Compound & Space group & System & Functional & Result \\
\hline
YRh4Zn3 & P4/mmm & - & r²SCAN & perceptual lightness L* 77; CIE 1976 a* coordinate 0.00; yellowness (b*) 2; CIELAB chroma C* 2 \\
NaTlZnF6 & P-31c, #163 & - & r²SCAN & mean atomic volume 14 Å^3/atom \\
CH4N6 & P2_1/c, #14 & - & r2SCAN+rVV10 & ∂Eg/∂p -80.8 meV/GPa; calculated volume deformation potential of the band gap aV 1.43 eV; calculated hydrostatic deformation potential of the lowest direct gap (dE/d ln V) 1.78 eV; bulk modulus under hydrostatic loading 17.7 GPa \\
Ca2BiScO6 & P2_1/c, #14 & - & HSE & calculated energy band gap 3.7 eV \\
Zr2ON2 & P1 & - & r²SCAN & C24 -0.4 GPa; C25 -0.2 GPa; C26 -8.3 GPa; C34 2.9 GPa; C35 1.2 GPa; C36 6.3 GPa \\
La2AuZn4Si3 & P-4m2, #115 & - & r²SCAN & per-atom electron population of the occupied Zn(3d) states 9.9; Zn 3d-band center vs. EF (occupied states) -7.95 eV; per-atom electron population of the occupied Si(3p) states 3.5; Si 3p-band center vs. EF (occupied states) -3.25 eV \\
TaPd2Au & Pmmm, #47 & - & r²SCAN & unscreened plasma energy of the conduction electrons 5.56 eV; lowest unscreened intraband plasma energy over electric-field directions 5.16 eV; lowest plasmon frequency 10.06 eV; αs (opaque sample) 42 %; light transmittance τv of a 10 nm layer 20 %; hyperbolic spectral bandwidth Δ(ħω) 0.00 eV \\
Li3USn2S6 & C2/m, #12 & - & r2SCAN shifted to the HSE06 gap & n (λ = 589 nm, E nearly ⊥ ab) 2.78; n (E ∥ b, λ = 589 nm) 3.31; index of refraction at 589 nm along a principal axis tilted 3° from a 3.40 \\
LaPtGa & P-6m2 & - & r²SCAN & real relative permittivity (n² − k²) at 633 nm -8.3; optical dielectric constant (imaginary part, 633 nm) 12 \\
FeSi-type ZrSb & - & - & r²SCAN & perceptual lightness L* 74; CIE 1976 a* coordinate -1; yellowness (b*) 3; CIELAB chroma C* 4 \\
Fe3Co3Si2 & Pmmm, #47 & - & r²SCAN & resistivity–mean free path product along the worst axis 18.1 ×10⁻¹⁶ Ω m²; transport spin polarization Pt 94 % \\
MgCrZn4 & F-43m, #216 & - & r²SCAN & Cr 3d partial density of states at the Fermi level per eV per Cr atom 0.36; Zn 3d partial density of states at the Fermi level per eV per Zn atom 0.005 \\
Rb2MnS3 & Cmce, #64 & - & r2SCAN+rVV10 & depth of the opposite-spin VBM below the overall VBM 0.49 eV; energy of the other spin channel's band edge above the conduction band minimum 1.08 eV \\
CuAlP2Se6 & R3, #146 & - & r2SCAN+rVV10 & electron effective mass m* 0.21 m_0 \\
Ti4MnPd3 & P4/mmm, #123 & - & r²SCAN & mean-field transition temperature TMF 475 K; Curie-Weiss temperature θCW 475 K; magnon bandwidth 557 meV \\
Li4MnSi2O7 & Cc & - & r2SCAN+U & me* along b 0.52 m_0; effective mass of electrons at an angle of 9° to the normal of the (100) plane 0.54 m_0; effective mass mn* for electrons 9° away from the c axis 0.58 m_0 \\
In8Sb & I4/mmm, #139 & - & r²SCAN & Vzz at the Sb nucleus 5.66 ×10²¹ V/m²; ηQ(Sb) 0.00; Sb NQCC (absolute value) 74.3 MHz; max. NQR freq. (Sb) 22.3 MHz \\
K2Sc2HfTe6 & C2/m & - & r2SCAN+rVV10 & average atomic basin volume of potassium from Bader analysis 22.8 Å3; average atomic basin volume of scandium from Bader analysis 11.8 Å3; average atomic basin volume of hafnium from Bader analysis 15.0 Å3; average atomic basin volume of tellurium from Bader analysis 46.9 Å3 \\
Y2Fe2C3 & C2/m & - & r²SCAN & C44 85.7 GPa; C55 85.4 GPa; C66 63.5 GPa; C15 -18.3 GPa; C25 2.5 GPa; C35 -10.6 GPa \\
K4NaF5 & R-3m & - & r²SCAN & ΔHf -2.9 eV atom⁻¹ \\
ScIr3B3 & P6_3/m, #176 & - & r²SCAN & B NQCC (absolute value) 0.659 MHz; max. NQR freq. (B) 0.336 MHz \\
CaZn3V4O12 & P-1, #2 & - & r2SCAN+U & C44 109 GPa; C55 96.8 GPa; C66 122 GPa; C14 -3.8 GPa; C15 4.4 GPa; C16 -4.3 GPa \\
YIr3 & R-3m & 193Ir Mössbauer spectrum & r²SCAN & site-averaged isomer shift δIS (rel. to Ir metal) 0.91 mm/s \\
MgZr4Ag & P4/mmm & - & r²SCAN & average Bader charge of Mg 1.00 e; average Bader charge of Ag -1.14 e \\